Computed values

* C, 2D sheet: DFT-PBEsol (remark: doubtful: the k-mesh, or the interpolation on it, may be too coarse) average two-dimensional elastic modulus E2D 199.9 N/m
* Cl3 Fe1, 2D sheet: DFT-PBE (remark: not the ground state) average two-dimensional elastic modulus E2D 22.17 N/m, largest on-site spin moment 3.863 Bohr magnetons
* W2ZrMoSe8, sheet: DFT-PBEsol average two-dimensional elastic modulus E2D 86.18 N/m, enthalpy of mixing from the two-dimensional end members WMoSe4 and WZrSe4 of the same structure type 39.66 meV atom⁻¹
* Hf1 Te2, 2D sheet: CHGNet 0.3.0 (machine-learned potential) average two-dimensional elastic modulus E2D 9.57 N/m
* InAlTe2, sheet: PET-OMat-S+D3(BJ) (machine-learned potential) average two-dimensional elastic modulus E2D 47.32 N/m
* Si3C5, sheet: DFT-PBEsol average two-dimensional elastic modulus E2D 182.4 N/m
* Sn2Se3S, sheet: PET-MAD-S 1.6+D3(BJ) (machine-learned potential) average two-dimensional elastic modulus E2D 60.95 N/m
* ordered Si0.25Ge0.75C, 2D sheet: DFT-PBE average two-dimensional elastic modulus E2D 145.9 N/m
* Br1 Cl5 Mg3, 2D sheet: PET-MAD-S 1.6 (machine-learned potential) average two-dimensional elastic modulus E2D 38.90 N/m
* Al2BN3, sheet: DFT-PBE average two-dimensional elastic modulus E2D 148.6 N/m
* B1 N1, 2D sheet: DFT-r2SCAN average two-dimensional elastic modulus E2D 290.7 N/m
* B3 N2 P1, 2D sheet: DFT (LDA) average two-dimensional elastic modulus E2D 213.1 N/m
* In3GaSe4, sheet: DFT-PBEsol average two-dimensional elastic modulus E2D 53.59 N/m, enthalpy of mixing from the two-dimensional end members InSe and GaSe of the same structure type 13.09 meV atom⁻¹
* Mo3Se5S, sheet: PET-MAD-S 1.6 (machine-learned potential) average two-dimensional elastic modulus E2D 102.9 N/m
* ordered Al0.5Ga0.5Se0.5S0.5, 2D sheet: DFT-PBE average two-dimensional elastic modulus E2D 70.15 N/m
* S1 Te1 W1, 2D sheet: DFT-PBE average two-dimensional elastic modulus E2D 111.6 N/m
* ordered SnSe0.25S1.75, 2D sheet: PET-MAD-S 1.6+D3(BJ) (machine-learned potential) average two-dimensional elastic modulus E2D 67.76 N/m